DFT results

Within r²SCAN, KCdAlTe3 [C2/c] is found to have a modulus of rigidity of 9 GPa and a Young modulus of 24 GPa.
Within r²SCAN, LaNiO3 [R-3c] is found to have a modulus of rigidity of 80 GPa and a Young modulus of 209 GPa.